DFT results

Task: estimate the r2SCAN+rVV10 result for one H2 molecule in glassy Si4O5N2 (static, min.-energy site, 1 cell, d(center–nearest atom) = 2.85 Å in pristine glass, min. contact d(H···O) = 2.72 Å) (remark: a learned potential made the glass).
Answer: QTAIM charge of the molecule 0.01 e, molecular bond distance d_mol 0.746 Å, greatest distance moved by any atom of the glass 0.03 Å and glass strain energy 0.00 eV

Q: What does r2SCAN+rVV10 give for one triplet O2 molecule in glassy HfSiO4 (most favorable site in one cell, center to nearest glass atom 2.65 Å before insertion, shortest contact after insertion 2.74 Å for O–O, no thermal motion) (remark: a learned potential made the glass; the search can miss sites where the gas takes an electron or reacts)?
A: The QTAIM charge of the molecule is -0.02 e, the spin population on the molecule normalised to that of the free molecule is 0.99, the molecular bond distance d_mol is 1.223 Å, the greatest distance moved by any atom of the glass is 0.07 Å and the glass strain energy is 0.03 eV.

Q: What does r2SCAN+rVV10 give for one H2 molecule in amorphous carbon-doped silicon oxide (SiCOH) with a methyl/Si molar ratio of one third (represented by Si30C10O55H30) (static, min.-energy site, 1 cell, d(center–nearest atom) = 2.97 Å in pristine glass, min. contact d(H···O) = 2.78 Å) (remark: the glass is a bond-switching model)?
A: The QTAIM charge of the molecule is 0.00 e, the molecular bond distance d_mol is 0.746 Å, the greatest distance moved by any atom of the glass is 0.08 Å and the glass strain energy is 0.00 eV.

Q: What does r2SCAN+rVV10 give for one H2O molecule in amorphous SiO2 of ordinary density, built by bond switching (at one cell's bottleneck, in a ring of 7 Si and 7 O atoms, centred 2.33 Å from the nearest atom of the undisturbed glass, closest contact H to O 1.80 Å, at the transition state) (remark: the glass is a bond-switching model)?
A: The QTAIM charge of the molecule is -0.01 e, the largest bond distance within the molecule is 0.969 Å, the greatest distance moved by any atom of the glass is 0.34 Å and the glass strain energy is 0.35 eV.

Q: What does r2SCAN+rVV10 give for one NH3 molecule in organosilicate glass (SiCOH) with one methyl group to each Si (modelled as Si22C22O33H66) (at one cell's bottleneck, centred 1.79 Å from the nearest atom of the undisturbed glass, closest contact H to H 2.21 Å, at the transition state) (remark: the glass is a bond-switching model; what the saddle joins is unconfirmed; the barrier is only a lower bound for its path; a lower path may be missing)?
A: The QTAIM charge of the molecule is 0.00 e, the largest bond distance within the molecule is 1.020 Å, the greatest distance moved by any atom of the glass is 1.43 Å and the glass strain energy is 0.30 eV.

Task: estimate the r2SCAN+rVV10 result for one H2 molecule in amorphous SiOC (9 at.% C, no H, modeled as Si42C10O64) (at the TS, bottleneck of one cell, ring = 9 Si + 9 O, d(bottleneck center–nearest atom) = 2.41 Å in the unperturbed host, guest–host d_min = 2.11 Å for H···O) (remark: the glass is a bond-switching model).
Answer: QTAIM charge of the molecule 0.00 e, molecular bond distance d_mol 0.741 Å, greatest distance moved by any atom of the glass 0.08 Å and glass strain energy 0.03 eV

Q: What does r2SCAN+rVV10 give for one CH4 molecule in hydrogenated amorphous carbon (a-C:H) with 36% H (modelled as C96H54) (at one cell's bottleneck, centred 1.65 Å from the nearest atom of the undisturbed glass, closest contact H to H 1.74 Å, at the transition state) (remark: the glass is a bond-switching model)?
A: The QTAIM charge of the molecule is -0.02 e, the largest bond distance within the molecule is 1.087 Å, the greatest distance moved by any atom of the glass is 0.41 Å and the glass strain energy is 0.63 eV.

Q: What does r2SCAN+rVV10 give for one N2 molecule in amorphous SiBCN with 8% H (modelled as Si28B24N54C8H10) (at one cell's lowest site, centred 3.06 Å from the nearest atom of the undisturbed glass, closest contact N to H 2.64 Å, at rest) (remark: the glass is a bond-switching model; for the intact gas, which may also react with the glass)?
A: The QTAIM charge of the molecule is -0.02 e, the molecular bond distance d_mol is 1.113 Å, the greatest distance moved by any atom of the glass is 0.02 Å and the glass strain energy is 0.00 eV.